Computed values

Compound & Symmetry & System & Functional & Remark & Result \\
\hline
W$_{3}$MoS$_{8}$ & No. 187 & +2.4% (0001) biaxial strain & PET-OMat-S+D3(BJ) (machine-learned potential) & - & energy relative to the unstrained structure 16.50 meV per atom; mean biaxial stress (tension positive) 6.087 GPa \\
CdZnO$_{2}$ & No. 115 & +1% (100) biaxial strain & PBEsol & - & energy relative to the unstrained structure 1.453 meV per atom; mean biaxial stress (tension positive) 1.589 GPa \\
Cd3ZnS4 & P-43m & +3% shear strain between [001] and [110] & PBEsol & - & energy relative to the unstrained structure 1.958 meV per atom; shear component of the stress tensor 0.907 GPa \\
CoMnP & No. 189 & +1.5% axial strain in the [1$\bar{1}$00] direction & MACE-MPA-0 (machine-learned potential) & - & energy relative to the unstrained structure 1.783 meV per atom; axial stress under uniaxial loading (tensile positive) 3.382 GPa \\
InGaPAs & R3m & +1.2% biaxial strain in the (0001) plane & LDA & - & energy relative to the unstrained structure 2.727 meV per atom; mean biaxial stress (tension positive) 1.623 GPa \\
Mn3S2Se & I-4m2 & -3.6% biaxial strain in the (001) plane & PET-OMat-S (machine-learned potential) & not the ground state & energy relative to the unstrained structure 9.276 meV per atom; mean biaxial stress (tension positive) -1.661 GPa \\
Pb$_{10}$S$_{9}$Se & No. 12 & +4.5% axial strain in the [001] direction & PET-OMAD-S (machine-learned potential) & - & energy relative to the unstrained structure 6.979 meV per atom; axial stress under uniaxial loading (tensile positive) 1.989 GPa \\
MgZnO$_{2}$ & No. 8 & +3% axial strain in the [001] direction & SevenNet-0 (machine-learned potential) & - & energy relative to the unstrained structure 3.999 meV per atom; axial stress under uniaxial loading (tensile positive) 3.539 GPa \\